transition-state theory on HSE06-D3(BJ)//r²SCAN+rVV10 with a CCSD(T) cluster correction run on OH-terminated SiO2(101) (α-cristobalite, single silanols, 4.9 OH nm⁻²), etch step (*O)2(*S)SiF + H2O(g) → (*O)2SiF(OH) + *SH (H2O breaking the Si-S back bond; S in place of one of the site's O neighbours), cell area 1.63 nm² (remark: r2SCAN+rVV10 missed its lab check on barriers) finished: log10 of the rate of crossing the barrier in s⁻¹ (from the gas at 1 Torr, per free site, 25 °C) = -19.7, log10 of the rate of crossing the barrier in s⁻¹ (from the gas at 1 Torr, per free site, 250 °C) = -10.5, log10 of the rate of crossing the barrier in s⁻¹ (from the gas at 1 Torr, per free site, 600 °C) = -5.4, log10 of the rate constant of crossing the barrier in s⁻¹ (from the adsorbed state, 25 °C) = -17.8, log10 of the rate constant of crossing the barrier in s⁻¹ (from the adsorbed state, 250 °C) = -4.9, log10 of the rate constant of crossing the barrier in s⁻¹ (from the adsorbed state, 600 °C) = 1.9
transition-state theory on RPBE//r²SCAN+rVV10 run on Si(100)-(2×1), with one Cl on each dimer atom, etch step (*Si)2(*SiCl)Si• + SF4(g) → (*Si)2(*SiCl)SiF + SF3(g) (the dangling bond taking F from SF4), 1.18 nm² cell (remark: r2SCAN+rVV10 missed its lab check on barriers; semilocal DFT tends to lower or remove radicals' barriers) finished: log10 of the rate of crossing the barrier in s⁻¹ (from the gas at 1 Torr, per free site, 25 °C) = -6.0, log10 of the rate of crossing the barrier in s⁻¹ (from the gas at 1 Torr, per free site, 250 °C) = -2.5, log10 of the rate of crossing the barrier in s⁻¹ (from the gas at 1 Torr, per free site, 600 °C) = -0.5
transition-state theory on r²SCAN+rVV10 run on Cl-covered Si0.5Ge0.5(001)-2×1, strained to the lattice of Si (−2.0%), reaction SiCl2(g) + Cl* → SiCl3* (insertion in a surface bond) at a surface Si atom, 2.36 nm² cell (remark: not checked against measurements; one random arrangement of the alloy) finished: log10 of the rate of crossing the barrier in s⁻¹ (from the gas at 1 Torr, per free site, 400 °C) = 0.3, log10 of the rate of crossing the barrier in s⁻¹ (from the gas at 1 Torr, per free site, 600 °C) = 0.6, log10 of the rate of crossing the barrier in s⁻¹ (from the gas at 1 Torr, per free site, 800 °C) = 0.7, log10 of the rate of crossing the barrier in s⁻¹ (from the gas at 1 Torr, per free site, 1000 °C) = 0.9, log10 of the rate constant of crossing the barrier in s⁻¹ (from the adsorbed state, 400 °C) = 9.1, log10 of the rate constant of crossing the barrier in s⁻¹ (from the adsorbed state, 600 °C) = 9.7